Simulation summary

[PBEsol] trigonal intermetallic Mg6IrPd2 in P-3m1, #164: min. optical phonon freq. at Γ (imag. as negative) = 64.40 cm⁻¹, phonon-induced electrical resistivity parallel to the basal plane at 300 K = 9.603 μΩ·cm, phonon contribution to the c-axis resistivity at 300 K = 11.01 μΩ·cm, electron-phonon interaction constant lambda = 0.252, electron MFP at 300 K = 16.29 nm
[PBEsol] BeCdSeTe in Pmm2, +1.5% biaxial strain in the (100) plane: mean atomic volume = 25.2 Å³ per atom
[r2SCAN] trigonal Ga2Al2PSb3 in P3m1, #156 (remark: doubtful): lattice contribution to the c-axis thermal conductivity at 300 K = 13.99 W/mK
[PBEsol] NbV2Al in I4/mmm: v_L (polycrystal) = 6.164 km s⁻¹, transverse sound velocity v_t of the polycrystalline aggregate = 3.016 km s⁻¹, Debye temperature from elastic wave velocities = 410.9 K